DFT results

Calculations on a neutral Te atom on Si's site in clean dimer-reconstructed Si(001)-2×1, four dimers per supercell (1.18 nm² slab cell) with r2SCAN+rVV10 (remark: this method missed its lab check) yield a segregation energy from the ninth atomic layer to the second atomic layer (negative if favourable) of -1.46 eV, a segregation energy from the ninth atomic layer to the third atomic layer (between the dimer rows) (negative if favourable) of -0.69 eV, a segregation energy from the ninth atomic layer to the fourth atomic layer (between the dimer rows) (negative if favourable) of -0.57 eV and a segregation energy from the ninth atomic layer to the sixth atomic layer (negative if favourable) of -0.28 eV.
With r2SCAN+rVV10, we obtain for a neutral Al atom on Si's site in clean Si(001)-2×1, calculated in a cell of four dimers (1.18 nm² cell) (remark: this method missed its lab check; includes a rearrangement of the surface; may include the trapping of the dopant's carrier) a segregation energy from the ninth atomic layer to the second atomic layer (negative if favourable) of -0.70 eV.
Calculations on a neutral S atom on Si's site in H-covered Si(001)-2×1, strained by +3.0% in its plane (2.51 nm² cell) with rev-vdW-DF2//r2SCAN+rVV10 (remark: r2SCAN+rVV10 missed its lab check; includes a rearrangement of the surface; may include the trapping of the dopant's carrier) yield a segregation energy from the ninth atomic layer to the second atomic layer (negative if favourable) of -0.24 eV, a segregation energy from the ninth atomic layer to the third atomic layer (between the dimer rows) (negative if favourable) of 0.17 eV and a segregation energy from the ninth atomic layer to the fourth atomic layer (between the dimer rows) (negative if favourable) of 0.21 eV.
Calculations on a neutral Al atom on Ge's site in clean (001) surface of germanium with 2×1 periodicity (1.28 nm² slab cell) with r2SCAN+rVV10 (remark: this method missed its lab check) yield a segregation energy from the ninth atomic layer to the second atomic layer (negative if favourable) of -0.02 eV.